Computed values

Task: estimate the rev-vdW-DF2 result for the surface reaction CH3N(CH3)CH2CH2_ads → N(CH3)2_ads + C2H4_ads on Ni2Al3(10-11), Al termination.
Answer: dTS(C-N), breaking bond 2.46 Å, rigid-slab imaginary frequency at the first-order saddle point, given as a positive number 140 cm^-1, total net Bader charge of the adsorbed species in the TS geometry -0.96 e and ZPVE correction to the forward barrier height -0.15 eV